Simulation summary

Compound  Case  Theory  Remark  Relaxation energy (charge +1, from the geometry of charge 0) [eV]  Huang Rhys factor (charge +1, from the geometry of charge 0)  Effective phonon energy (charge +1, along the +1/0 configuration coordinate) [meV]  Effective phonon energy (charge 0, along the +1/0 configuration coordinate) [meV]
β-Ga2O3  Ti dopant on a Ga site, Ga site, CN = 6 (O), d_avg = 2.00 Å, M = 0 μB (q = +1), 1 μB (q = 0)  r2SCAN  such values missed their lab check  0.95  17  51  45